Computed values

Al₂P₂Se₅S in No. 8 by HSE06+D3(BJ) → formation energy referenced to the C2/m phases of AlPSe₃ and AlPS₃ 33.84 meV atom⁻¹